We ran r2SCANh on stannite-type CZGeS and found that its volume is 18.5 Å³ per atom.